Simulation summary

Within DFT (r2SCAN), the (101̄0) trigonal Zr₆CN₂ surface (P3̄1m) (thickness t = 14.7 Å) is found to have a surface energy of 1.99 J m⁻².
A neutral vacancy on the bismuth sublattice (V_Bi) in matlockite-type BiOBr (24-atom supercell) was studied in rev-vdW-DF2, where its calculated largest energy gap near the Fermi level equals 2.322 eV and its calculated energy gap between occupied and unoccupied states equals 0.000 eV. As measured, undoped BiOBr (P4/nmm) has a band gap of 2.7 eV.
Within r2SCAN+D3(BJ), the (100) orthorhombic Ag₂S surface (P2₁2₁2₁) (thickness t = 8.8 Å) is found to have a calculated bandgap energy of 1.63 eV. Experiment gives bulk Ag2S (α, monoclinic) a band gap of 1.0 eV (298 K, approximate value).
The (110) surface of TaRh4Al5 (P4/mmm) (6.2 Å film) was studied in r2SCAN+SOC, where its DOS near EF (about ±0.2 eV) equals 0.609 states/eV per atom.
Within DFT-PBEsol, monoclinic Tl₃InTe₂ (Cm) is found to have an atomic volume of 33.5 Å³/atom.
trigonal Ti₂Si₂MoC₅ (P3m1) was studied in DFT (r2SCAN), where its lattice parameter along the a axis equals 3.191 Å and its unit cell dimension c equals 13.57 Å.
the (110) monoclinic Pd₈AgGa₂ surface (C2/m) (thickness t = 7.6 Å) was studied in DFT (LDA) (remark: doubtful: it includes the strain energy of another functional's geometry), where its surface energy equals 2.01 J m⁻².
The (110) surface of Cs2RbAsF6 (Fm-3m) (6.6 Å film) was studied in PET-MAD-S 1.6+D3(BJ) (machine-learned potential), where its surface energy equals 0.25 J m⁻².